DD-r2SCAN predicts that a rhenium dopant on a tin site in cassiterite (tin(IV) oxide) (net spin 2 μB at charge +1 and 3 μB at charge 0) (remark: such barriers missed their lab check, and real ones can be far lower) has a height of the crossing point above the initial-state minimum in the configuration coordinate diagram, electron capture at q = +1 of 0.01 eV, a non-radiative electron-capture barrier by Marcus theory, starting from charge state +1 of 0.01 eV and a Marcus activation energy for hole capture by the defect in charge state 0 of 0.92 eV.
LAK on r2SCAN geometries predicts that a Zn atom (bonded to 4 O; 3.76 Å from the defect) at an O vacancy (charge +2; the missing O was bonded to 1 Ga and 3 Zn; nearest metals Zn at 2.0 Å, Zn at 2.1 Å, Zn at 2.1 Å, Ga at 2.5 Å and Zn at 3.2 Å) in amorphous 1:3:6 indium-gallium-zinc oxide (remark: such values missed their lab check; a learned potential made the glass) has a ⁶⁷Zn NQCC (C_Q) of -19.7 MHz.